First-principles data

Q: What does LDA give for cubic strontium titanium trioxide?
A: The average high-frequency dielectric constant is 6.371, the isotropically averaged refractive index n(λ → ∞) is 2.524 and the n<sub>e</sub> − n<sub>o</sub> is 0.000.
As measured, it has an electronic permittivity of 5.2 (perovskite) and a refractive index of 2.38 (cubic perovskite, at 633 nm, 298 K). As measured, SrTiO3 (phase not stated) has a size of the birefringence of 0.0024 (single crystal, fully 18O-substituted, approximate low-temperature maximum, under 1.40 kV/cm along [110], rotating analyzer).

Q: What does PBEsol give for Lu<sub>4</sub>SO<sub>5</sub> (C2)?
A: The average high-frequency dielectric constant is 4.826 and the isotropically averaged refractive index n(λ → ∞) is 2.197.

Task: estimate the PBEsol result for YSc2InN4 (I-4m2) (remark: doubtful).
Answer: average high-frequency dielectric constant 10.67 and isotropically averaged refractive index n(λ → ∞) 3.267

Q: What does PBE give for Zn<sub>3</sub>SeTe<sub>2</sub> (F222) (remark: doubtful)?
A: The average high-frequency dielectric constant is 8.732 and the isotropically averaged refractive index n(λ → ∞) is 2.955.